DFT results

Ag<sub>2</sub>Zn<sub>5</sub>Ga [No. 107] by r2SCAN meta-GGA → plasma energy 7.39 eV, root mean square (RMS) electron velocity on the Fermi surface 12.2 ×10⁵ m/s, figure of merit ρ<sub>0λ</sub> 11.8 ×10⁻¹⁶ Ω m², ħω_p,min 6.13 eV, ω<sub>p</sub>,max 7.94 eV, ρ × λ (best axis) 10.3 ×10⁻¹⁶ Ω m²
Ag<sub>2</sub>Au<sub>3</sub>Zn<sub>2</sub> [No. 12] by r2SCAN meta-GGA → unscreened free-electron (Drude) plasma energy 7.92 eV, lowest of the three principal unscreened plasma energies 7.28 eV, −ε<sub>1</sub>/ε<sub>2</sub> at 633 nm 2.7, fraction of incident sunlight absorbed by an opaque specimen 18 %, T<sub>lum</sub> (film thickness 10 nm) 40 %, hyperbolic spectral bandwidth Δ(ħω) 0.00 eV
C<sub>26</sub>H<sub>18</sub>Br<sub>4</sub>CuN<sub>4</sub>O<sub>2</sub> [No. 2] by r2SCAN+rVV10 → E<sub>form</sub> -0.1 eV atom⁻¹
Ti<sub>2</sub>RhZn [No. 123] by r2SCAN meta-GGA → CIELAB lightness 77, redness (a*) 3, b* (CIELAB color) 8, CIELAB chroma C* 8
NaBi<sub>2</sub>RhO<sub>6</sub> [No. 146] by r2SCAN shifted to the HSE06 gap → static index of refraction (electronic only) 3.29, high-frequency dielectric constant ε<sub>∞</sub> 10.9, refractive index n (λ = 589 nm) 1.79, long-wavelength birefringence 0.687, refractive-index anisotropy at 589 nm 0.016, energy at which direct absorption first reaches 1 per micrometre 1.17 eV
CoPSe [Pbca] by r2SCAN meta-GGA → E(VB) − E(VB−1) 0.05 eV
C6H6N2O [P21/c] by r2SCAN+rVV10 → E(VB) − E(VB−1) 0.00 eV
La<sub>5</sub>Ru<sub>2</sub>Pt [No. 140] by r2SCAN meta-GGA → interband ε<sub>2</sub> at 0.5 eV 99, interband ε<sub>2</sub> at 0.75 eV 63, interband ε<sub>2</sub> at 1 eV 51, interband ε<sub>2</sub> at 1.25 eV 38, interband ε<sub>2</sub> at 1.5 eV 31, interband ε<sub>2</sub> at 2 eV 24